With scalar-relativistic LDA, we obtain for a free pair of neutral zinc and selenium atoms (state: lowest found, energy reference: free atoms) (remark: not checked against measurements) an interaction energy ΔE_int at 1.2 Å of 37.51 eV, an interaction energy ΔE_int at 1.3 Å of 22.79 eV, an interaction energy ΔE_int at 1.4 Å of 13.36 eV, an interaction energy ΔE_int at 1.5 Å of 7.275 eV, an interaction energy ΔE_int at 1.6 Å of 3.365 eV and an interaction energy ΔE_int at 1.8 Å of -0.594 eV. With scalar-relativistic LDA, we obtain for a free pair of neutral aluminum and yttrium atoms (state: lowest found, energy reference: free atoms) (remark: not checked against measurements) an interaction energy ΔE_int at 1.8 Å of 3.627 eV, an interaction energy ΔE_int at 2 Å of 0.995 eV, an interaction energy ΔE_int at 2.2 Å of -0.539 eV and an interaction energy ΔE_int at 2.4 Å of -1.487 eV. Calculations on an isolated pair of neutral S and La atoms (lowest electronic state found, relative to the separate atoms) with scalar-relativistic ωB97M-V (remark: not checked against measurements) yield an interaction energy ΔE_int at 0.6 Å of 905.3 eV, an interaction energy ΔE_int at 0.7 Å of 543.3 eV, an interaction energy ΔE_int at 0.8 Å of 349.7 eV, an interaction energy ΔE_int at 0.9 Å of 236.4 eV, an interaction energy ΔE_int at 1 Å of 160.6 eV and an interaction energy ΔE_int at 1.1 Å of 108.9 eV. With scalar-relativistic CCSD(T), we obtain for a free pair of neutral neon and mercury atoms (state: lowest found, energy reference: free atoms) (remark: not checked against measurements) an interaction energy ΔE_int at 0.25 Å of 7695.0 eV, an interaction energy ΔE_int at 0.3 Å of 4936.9 eV, an interaction energy ΔE_int at 0.35 Å of 3326.1 eV, an interaction energy ΔE_int at 0.4 Å of 2332.5 eV, an interaction energy ΔE_int at 0.45 Å of 1678.5 eV and an interaction energy ΔE_int at 0.5 Å of 1227.6 eV. Calculations on an isolated pair of neutral Kr and Re atoms (lowest electronic state found, relative to the separate atoms) with scalar-relativistic PBE0 (remark: not checked against measurements; lacks spin-orbit coupling, which matters here) yield an interaction energy ΔE_int at 3 Å of 0.287 eV, an interaction energy ΔE_int at 3.25 Å of 0.145 eV, an interaction energy ΔE_int at 3.5 Å of 0.066 eV and an interaction energy ΔE_int at 3.75 Å of 0.026 eV. Calculations on a free pair of neutral ruthenium and gold atoms (state: lowest found, energy reference: free atoms) with scalar-relativistic LDA (remark: not checked against measurements) yield an interaction energy ΔE_int at 0.9 Å of 424.0 eV, an interaction energy ΔE_int at 1 Å of 257.7 eV, an interaction energy ΔE_int at 1.1 Å of 159.4 eV, an interaction energy ΔE_int at 1.2 Å of 99.83 eV, an interaction energy ΔE_int at 1.3 Å of 62.74 eV and an interaction energy ΔE_int at 1.4 Å of 38.91 eV. Calculations on an isolated pair of neutral Sc and Pb atoms (lowest electronic state found, relative to the separate atoms) with scalar-relativistic PBE0 (remark: not checked against measurements; lacks spin-orbit coupling, which matters here) yield an interaction energy ΔE_int at 1.6 Å of 18.47 eV, an interaction energy ΔE_int at 1.8 Å of 7.784 eV, an interaction energy ΔE_int at 2 Å of 2.763 eV, an interaction energy ΔE_int at 2.2 Å of 0.469 eV, an interaction energy ΔE_int at 2.4 Å of -0.829 eV and an interaction energy ΔE_int at 2.6 Å of -1.466 eV. Calculations on a free pair of neutral argon and iron atoms (state: lowest found, energy reference: free atoms) with scalar-relativistic PBE0 (remark: not checked against measurements) yield an interaction energy ΔE_int at 3 Å of 0.161 eV. With scalar-relativistic LDA, we obtain for a free pair of neutral helium and nickel atoms (state: lowest found, energy reference: free atoms) (remark: not checked against measurements) an interaction energy ΔE_int at 0.25 Å of 761.3 eV, an interaction energy ΔE_int at 0.3 Å of 489.4 eV, an interaction energy ΔE_int at 0.35 Å of 326.1 eV, an interaction energy ΔE_int at 0.4 Å of 224.6 eV, an interaction energy ΔE_int at 0.45 Å of 159.3 eV and an interaction energy ΔE_int at 0.5 Å of 115.8 eV. Calculations on an isolated pair of neutral Al and Hf atoms (lowest electronic state found, relative to the separate atoms) with scalar-relativistic ωB97M-V (remark: not checked against measurements) yield an interaction energy ΔE_int at 0.25 Å of 8876.1 eV, an interaction energy ΔE_int at 0.3 Å of 5622.7 eV, an interaction energy ΔE_int at 0.35 Å of 3739.9 eV, an interaction energy ΔE_int at 0.4 Å of 2595.3 eV, an interaction energy ΔE_int at 0.45 Å of 1854.0 eV and an interaction energy ΔE_int at 0.5 Å of 1345.2 eV. Calculations on a free pair of neutral bromine and hafnium atoms (state: lowest found, energy reference: free atoms) with scalar-relativistic r2SCAN (remark: not checked against measurements) yield an interaction energy ΔE_int at 0.8 Å of 513.3 eV, an interaction energy ΔE_int at 0.9 Å of 317.9 eV and an interaction energy ΔE_int at 1 Å of 201.6 eV. With scalar-relativistic ωB97M-V, we obtain for a free pair of neutral silicon and technetium atoms (state: lowest found, energy reference: free atoms) (remark: not checked against measurements) an interaction energy ΔE_int at 1.1 Å of 62.49 eV, an interaction energy ΔE_int at 1.2 Å of 38.82 eV, an interaction energy ΔE_int at 1.3 Å of 23.36 eV, an interaction energy ΔE_int at 1.4 Å of 13.54 eV, an interaction energy ΔE_int at 1.5 Å of 7.156 eV and an interaction energy ΔE_int at 1.6 Å of 2.823 eV. With scalar-relativistic r2SCAN, we obtain for a free pair of neutral silicon and antimony atoms (state: lowest found, energy reference: free atoms) (remark: not checked against measurements) an interaction energy ΔE_int at 2.2 Å of -2.695 eV. Calculations on a free pair of neutral tin and mercury atoms (state: lowest found, energy reference: free atoms) with scalar-relativistic PBE0 (remark: not checked against measurements) yield an interaction energy ΔE_int at 1.5 Å of 39.46 eV, an interaction energy ΔE_int at 1.6 Å of 25.63 eV, an interaction energy ΔE_int at 1.8 Å of 10.60 eV, an interaction energy ΔE_int at 2 Å of 4.047 eV, an interaction energy ΔE_int at 2.2 Å of 1.212 eV and an interaction energy ΔE_int at 2.4 Å of 0.039 eV. Calculations on a free pair of neutral potassium and tellurium atoms (state: lowest found, energy reference: free atoms) with scalar-relativistic CCSD(T) (remark: not checked against measurements) yield an interaction energy ΔE_int at 1.2 Å of 85.25 eV, an interaction energy ΔE_int at 1.3 Å of 58.38 eV, an interaction energy ΔE_int at 1.4 Å of 40.07 eV, an interaction energy ΔE_int at 1.5 Å of 27.73 eV, an interaction energy ΔE_int at 1.6 Å of 19.40 eV and an interaction energy ΔE_int at 1.8 Å of 9.560 eV. Calculations on a free pair of neutral magnesium and hafnium atoms (state: lowest found, energy reference: free atoms) with scalar-relativistic CCSD(T) (remark: not checked against measurements; lacks spin-orbit coupling, which matters here) yield an interaction energy ΔE_int at 0.9 Å of 158.7 eV, an interaction energy ΔE_int at 1 Å of 107.0 eV, an interaction energy ΔE_int at 1.1 Å of 71.80 eV, an interaction energy ΔE_int at 1.2 Å of 48.59 eV, an interaction energy ΔE_int at 1.3 Å of 33.43 eV and an interaction energy ΔE_int at 1.4 Å of 23.14 eV. With scalar-relativistic LDA, we obtain for a free pair of neutral cobalt and tantalum atoms (state: lowest found, energy reference: free atoms) (remark: not checked against measurements; lacks spin-orbit coupling, which matters here) an interaction energy ΔE_int at 1 Å of 120.9 eV, an interaction energy ΔE_int at 1.1 Å of 68.69 eV, an interaction energy ΔE_int at 1.2 Å of 37.48 eV, an interaction energy ΔE_int at 1.3 Å of 18.73 eV, an interaction energy ΔE_int at 1.4 Å of 7.685 eV and an interaction energy ΔE_int at 1.5 Å of 1.317 eV. Calculations on a free pair of neutral selenium and lead atoms (state: lowest found, energy reference: free atoms) with scalar-relativistic MP2 (remark: not checked against measurements) yield an interaction energy ΔE_int at 0.7 Å of 1036.6 eV, an interaction energy ΔE_int at 0.8 Å of 627.9 eV, an interaction energy ΔE_int at 0.9 Å of 385.4 eV and an interaction energy ΔE_int at 1 Å of 239.3 eV. Calculations on an isolated pair of neutral Be and Fe atoms (lowest electronic state found, relative to the separate atoms) with scalar-relativistic MP2 (remark: not checked against measurements) yield an interaction energy ΔE_int at 0.35 Å of 616.6 eV, an interaction energy ΔE_int at 0.4 Å of 436.6 eV, an interaction energy ΔE_int at 0.45 Å of 319.7 eV, an interaction energy ΔE_int at 0.5 Å of 239.1 eV, an interaction energy ΔE_int at 0.6 Å of 135.7 eV and an interaction energy ΔE_int at 0.7 Å of 76.37 eV. With scalar-relativistic MP2, we obtain for an isolated pair of neutral V and Sr atoms (lowest electronic state found, relative to the separate atoms) (remark: not checked against measurements; less sure, as one determinant describes the pair poorly) an interaction energy ΔE_int at 1.3 Å of 33.46 eV, an interaction energy ΔE_int at 1.8 Å of 4.404 eV, an interaction energy ΔE_int at 2 Å of 2.093 eV, an interaction energy ΔE_int at 2.2 Å of 1.328 eV and an interaction energy ΔE_int at 2.6 Å of 1.097 eV. Calculations on a free pair of neutral calcium and lutetium atoms (state: lowest found, energy reference: free atoms) with scalar-relativistic MP2 (remark: not checked against measurements; less sure, as one determinant describes the pair poorly) yield an interaction energy ΔE_int at 2.2 Å of 2.906 eV and an interaction energy ΔE_int at 2.4 Å of 1.867 eV. With scalar-relativistic CCSD(T), we obtain for a free pair of neutral calcium and lead atoms (state: lowest found, energy reference: free atoms) (remark: not checked against measurements) an interaction energy ΔE_int at 0.45 Å of 3085.7 eV, an interaction energy ΔE_int at 0.5 Å of 2255.6 eV, an interaction energy ΔE_int at 0.6 Å of 1286.1 eV, an interaction energy ΔE_int at 0.7 Å of 755.4 eV, an interaction energy ΔE_int at 0.8 Å of 461.1 eV and an interaction energy ΔE_int at 0.9 Å of 294.4 eV. Calculations on a free pair of neutral gold and mercury atoms (state: lowest found, energy reference: free atoms) with scalar-relativistic ωB97M-V (remark: not checked against measurements) yield an interaction energy ΔE_int at 1.6 Å of 29.71 eV, an interaction energy ΔE_int at 1.8 Å of 11.87 eV, an interaction energy ΔE_int at 2 Å of 4.188 eV, an interaction energy ΔE_int at 2.2 Å of 1.034 eV, an interaction energy ΔE_int at 2.4 Å of -0.135 eV and an interaction energy ΔE_int at 2.6 Å of -0.469 eV. Calculations on an isolated pair of neutral Fe and Au atoms (lowest electronic state found, relative to the separate atoms) with scalar-relativistic r2SCAN (remark: not checked against measurements) yield an interaction energy ΔE_int at 0.8 Å of 428.9 eV, an interaction energy ΔE_int at 0.9 Å of 255.5 eV, an interaction energy ΔE_int at 1 Å of 156.8 eV, an interaction energy ΔE_int at 1.1 Å of 98.46 eV, an interaction energy ΔE_int at 1.2 Å of 62.80 eV and an interaction energy ΔE_int at 1.3 Å of 39.87 eV.